Calculated properties

| crystal | system | method | remark | trap energy ET − EV for the +2/+1 transition, with respect to the a-InGa₃Zn₂O₈ valence band [eV] |
|---|---|---|---|---|
| Ga_i point defect near the interface of a-Al₂O₃ on a-InGa₃Zn₂O₈ | 1.8 Å into the amorphous InGa3Zn2O8 from interface 1, bonded to 4 O at charge +3, bonded to 3 O + 1 Zn at charge +1 | r²SCAN | one site in one model; a metastable level in HSE06; the glass itself may hold the carrier; includes a wider rearrangement of the stack; not converged with the cell's size; the same calculation in HSE06 missed its lab check | 1.37 |